DFT results

ZnCdMgO3 (space group Cm), neutral point defect v_Cd (site 1 of 2), 36-atom cell by GGA-PBE -> net spin moment of the cell 2 μB, largest spin moment on one atom 0.321 μB
SbNbS4 (space group P3m1) by PBE+D3(BJ) -> density of states within about 0.4 eV of the Fermi level 0.531 states/eV per atom